When F_i at the CoSi2(111)/Ru(0001) CSL interface (Si-terminated CoSi2) (Γ = 1/0.86 atoms/nm², 7:13 interface supercell, twisted by 5.2°, Ru lattice strained 2% and 2%) is calculated with DFT (r2SCAN) (remark: not checked against measurements; an idealized interface, with no sites tried inside the Ru; the conductor would break within itself first), the free-surface segregation energy from an interstitial site in bulk CoSi2 (negative if bound) (solute on the Ru fracture surface) is -3.79 eV. We ran DFT (r2SCAN) on interstitial O at the coincidence interface of Si-terminated CoSi2(111) with bcc Ta(110) (Γ = 1/1.22 atoms/nm², 5:8 interface supercell, twisted by 24.7°, Ta lattice strained 0.5% and -1.5%) (remark: not checked against measurements; an idealized interface, with no sites tried inside the Ta; the conductor would break within itself first) and found that its ΔE_FS of an interstitial solute, bulk CoSi2 site to CoSi2 fracture surface (negative if bound) is -1.57 eV. When O_i at the CoSi2(111)/Ti(0001) CSL interface (Si-terminated CoSi2) (Γ = 1/0.86 atoms/nm², 7:12 interface supercell, twisted by 10.9°, Ti lattice strained -2.2% and -2.2%) is calculated with DFT (r2SCAN) (remark: not checked against measurements; an idealized interface, with no sites tried inside the Ti; the partner has distorted; the fracture surfaces are metastable; the host has moments that may be an artifact; the interface was relaxed in a higher electronic state; the conductor would break within itself first), the ΔE_FS of an interstitial solute, bulk CoSi2 site to CoSi2 fracture surface (negative if bound) is -1.55 eV. When interstitial F at the coincidence interface of Si-terminated CoSi2(111) with N-terminated WC-type TaN(0001) (one solute atom per 0.86 nm², matched at 7:12 surface cells, rotated by 10.9°, TaN strained by -2.2% and -2.2%) is calculated with DFT (r2SCAN) (remark: not checked against measurements; an idealized interface, with no sites tried inside the TaN; a lower structure may exist; the clean interface may be only metastable; the fracture surfaces are metastable; the conductor would break within itself first), the ΔE_FS of an interstitial solute, bulk CoSi2 site to TaN fracture surface (negative if bound) is -5.97 eV. When the O interstitial at the CoSi2(111)/3C-SiC(111) coincidence interface with both sides Si-terminated (one solute atom per 1.10 nm², with SiC strained 1.5% and 1.5% to fit a 9:13 surface-cell match at 13.9° rotation) is calculated with DFT (r2SCAN) (remark: not checked against measurements; an idealized interface, with no sites tried inside the SiC), the ΔE_FS of an interstitial solute, bulk CoSi2 site to CoSi2 fracture surface (negative if bound) is -1.58 eV.